Calculated properties

MoS2, sheet, -2.4% biaxial strain in its plane; RPBE; IP 5.7 eV
TiS$_{2}$, two-dimensional structure, keeping the ZrS$_{2}$ lattice; HSE06 hybrid DFT; IP 6.9 eV
In$_{3}$Ga$_{3}$S$_{2}$Se$_{4}$, two-dimensional structure; DFT (PBE); IP 5.9 eV
MgO, two-dimensional structure; DFT (PBE); IP 5.2 eV
ZrNBr, two-dimensional structure, +1% equibiaxial in-plane strain; TPSS; IP 6.3 eV
Al$_{2}$NCl, two-dimensional structure; DFT (PBEsol); IP 5.4 eV
CoBr$_{2}$, two-dimensional structure; HSE06 hybrid DFT; IP 7.4 eV
GeBi2Te4, sheet, +2% uniaxial strain along a shortest lattice vector; PW91; IP 5.2 eV